First-principles data

compound & space group & system & functional & remark & static dielectric constant κ \\
\hline
Al1 B3 P4 & #215 & +1.5% uniaxial strain along [111] & PBEsol & doubtful & 11 \\